Computed values

Formula & Space group & System & Method & Remark & Conduction-band effective mass [m_e] \\
\hline
Sn5O6 & P21/c & +3.6% uniaxial strain along [001], other dimensions held & vdW-DF-cx & - & 0.64 \\
LaYNb2O8 & C2 & - & GGA-PBE & doubtful & 1.39 \\